{"formula": "NbCr2C2", "sg": "R-3m", "xc": "DFT (LDA)", "density of states within about 0.2 eV of the Fermi level [states/eV per atom]": 0.863}